Calculated properties

Formula; Case; Functional; Remark; Result
gas-phase reaction Al(CH3CH2CH2CH2)(CH3)2 → Al(C2H5)(CH3)2 + C2H4; -; CCSD(T)//PBE0-D3(BJ); not checked against measurements; enthalpy change for the reaction at 298 K 100.7 kJ/mol
two-atom system of uncharged Fe and Tc in free space; lowest state found, φ defined by V(r) = (Z_1Z_2e²/4πε_0r)φ(r); scalar-relativistic r2SCAN; "not checked against measurements; r2SCAN's free Tc atom has a configuration that isn't the lowest in CCSD(T)"; "screening function of the repulsive pair potential at 1.5 Å 0.000354; screening function of the repulsive pair potential at 1.6 Å 0.000122; screening function of the repulsive pair potential at 1.8 Å -8.25e-05; screening function of the repulsive pair potential at 2 Å -0.000207"
InGaZnO₄ (amorphous, low density, 5.53 g/cm³); "O atom (bonded to 1 In, 1 Ga and 1 Zn; to 1 In, 1 Ga and 2 Zn without the defect; 2.79 Å from the defect) at an O vacancy holding one H (charge -1; as H on metal; the missing O was bonded to 2 In and 1 Ga; nearest metals In at 1.4 Å, In at 2.1 Å, Ga at 2.7 Å, Ga at 3.2 Å and Zn at 3.2 Å)"; r2SCAN; "not checked against measurements; a learned potential made the glass; it may ionize in a larger cell; metals trap two of the electrons, and in HSE06 such forms are almost never as stable as charge +1; without the cell's charged background, about 0.2 eV higher per unit of positive charge; with the core hole its sign may differ"; "initial-state O 1s core-level binding energy shift relative to the O average in the defect-free film 0.16 eV; defect-induced initial-state shift in the O 1s binding energy of the same atom 0.01 eV"
first transition state in the aqueous cleavage of the In-O bond of In(OH)2(H2O)-OGa(OH)2(H2O) (a cluster model of an oxide of In, Ga, Zn or Sn, such as IGZO or ITO) by H2O2 (keeping its O-O bond); "3 further explicit waters, etchant at 1 mol/L, a path on which the metal first binds the new group; at this point: In-O forms"; B3LYP-D4/C-PCM; -; "length of the In–O bond to the leaving group 2.193 Å; magnitude of the unstable-mode frequency 66 1/cm; incipient In–O bond length 3.167 Å; bond angle between the attacking and departing groups 85 °"
decomposition of AlH(CH₃)₂* to AlH(CH₃)* + CH₃* on the (111) face of Al₃Sc terminated by both aluminum and scandium and carrying 16.4 Al adatoms per square nanometer; periodic surface cell of 1.16 square nanometres; harmonic transition-state theory on RPBE//rev-vdW-DF2; "the surface itself rearranges; counts from the reactant's rearranged layer"; log10 of the reactive sticking coefficient at 300 °C -1.4
gas-phase ligand exchange Rh(acac)(cod) + AlH3 → RhH(cod) + AlH2(acac); acac: acetylacetonate, cod: 1,5-cyclooctadiene; ωB97M-V//ωB97X-D3(BJ); -; "κ_Eck at 100 °C for the highest-lying TS 1; κ_Eck at 200 °C for the highest-lying TS 1; κ_Eck at 300 °C for the highest-lying TS 1; κ_Eck at 400 °C for the highest-lying TS 1"
amorphous oxide with a metal composition of In:Ga:Zn = 1:2:1; "13 O atoms (those within 4 Å of the defect) at an O vacancy (charge 0; the missing O was bonded to 1 In and 2 Ga; nearest metals Ga at 1.4 Å, In at 1.7 Å, Ga at 2.9 Å, Zn at 3.3 Å and Ga at 3.4 Å)"; r2SCAN; "not checked against measurements; a learned potential made the glass"; mean O 1s ΔBE (initial state, same atoms, defective minus defect-free) -0.10 eV
clean Mo(110) surface; reaction InCp → In* + C5H5* (InCp = (cyclopentadienyl)indium), 1.12 nm² periodic slab model; optB88-vdW//r2SCAN+rVV10; not checked against measurements; E(adsorbed products) − E(separated reactants) -3.40 eV
amorphous In-Ga-Zn oxide (In:Ga:Zn = 1:3:2); Zn atom (bonded to 4 O at 1.91 to 2.01 Å), defect-free, quenched sample 1; r2SCAN with semicore states; "such values missed their lab check; a learned potential made the glass"; ⁶⁷Zn quadrupole coupling constant (C_Q) 23.0 MHz
amorphous Al₂O₃ on an amorphous In₃GaZn₂O₈ substrate; model's 10 O atoms bonded to four Al in the amorphous Al2O3 in a stack; PBEsol on HSE06 geometries; "atoms' shifts narrowly missed their lab check; one small model of the interface; includes this model's interface dipole"; "mean initial-state ΔBE(O 1s) relative to the a-In₃GaZn₂O₈ interior average -0.16 eV; minimum initial-state O 1s core-level shift relative to the mean line inside the amorphous In₃GaZn₂O₈ -0.52 eV; max. initial-state O 1s BE shift (vs. mean BE inside the a-In₃GaZn₂O₈) 0.56 eV"
B1 magnesium monoxide; substitutional Mn on the Mg site, charge-state-specific ground-state geometry; HSE06; not checked against measurements; "charge-state transition level (+2/+1) referenced to the VBM 1.65 eV; pressure dependence of the (+2/+1) level above EV, d(ET − EV)/dP 2 meV/GPa; d(EC − ET)/dp, +2/+1 level 63 meV/GPa"
gas-phase CuO homolysis to Cu and O; -; ωB97M-V//ωB97X-D3(BJ); not checked against measurements; bond dissociation energy D_0 2.85 eV